Calculated properties

r²SCAN+D4 predicts that Cl1 F1 Nb2 O11 Ta3 [No. 1] has an E_exf of 5.8 meV/Å² and an E_exf (no vdW term) of 1.1 meV/Å².
r²SCAN+D4 predicts that S1 Se1 Ta5 [No. 107] has an E_exf of 29.2 meV/Å² and an E_exf (no vdW term) of 11.0 meV/Å².
r²SCAN+U+rVV10 predicts that Cr2Br3Cl3 [R3] has an E_exf of 13.2 meV/Å².
optB86b-vdW predicts that Cl1 F5 Sn2 [No. 1] has an E_exf of 31.7 meV/Å².
r²SCAN+D4 gives S1 Ta4 [No. 129] an E_exf of 31.5 meV/Å² and an E_exf (no vdW term) of 12.8 meV/Å².
rev-vdW-DF2 predicts that Cs1 Te2 Zr3 [No. 129] has an E_exf of 10.4 meV/Å².
r²SCAN+rVV10 predicts that Mg4GeBiI [P-3m1] has an E_exf of 12.1 meV/Å², a monolayer ionization potential of 4.96 eV, an areal magnetization of an isolated monolayer of 0 μB per nm², a theoretical difference between the minimum direct gap and the fundamental band gap of the freestanding monolayer of 0.85 eV and a theoretical bandgap difference ΔEg (isolated layer minus bulk crystal) of 0.01 eV.
r²SCAN+D4 predicts that Hf1 Te5 [No. 63] has an E_exf of 13.3 meV/Å².
r²SCAN+rVV10 predicts that Ca3 Co8 Ge8 K2 [No. 139] has an E_exf of 20.3 meV/Å² and an E_exf (no vdW term) of 14.3 meV/Å².
r²SCAN+rVV10 predicts that 1T-NbTe2 [P-3m1] has an E_exf of 24.3 meV/Å².
vdW-DF-cx gives K2 La2 Se3 [No. 166] an E_exf of 23.8 meV/Å².
r²SCAN+rVV10 gives Bi3Te4 [R-3m] an E_exf of 20.7 meV/Å² and an E_exf (no vdW term) of 5.3 meV/Å².